Simulation summary

Formula & Symmetry & System & Functional & Remark & Phonon frequency at 50% cumulative lattice thermal conductivity [THz] & Phonon mean free path Λ corresponding to a normalized cumulative thermal conductivity of 50% [nm] \\
\hline
4H-silicon carbide & P63mc & interstitial Ni atom (Ni_i), 4H polytype, neutral, 1e20 defects/cm³, 300 K, relaxation-time approximation & PBEsol (partly with r²SCAN force constants) + T-matrix and Boltzmann transport & the same calculation in r2SCAN missed its lab check; from a small supercell, whose images affect the defect strongly & 2.6 & 810 \\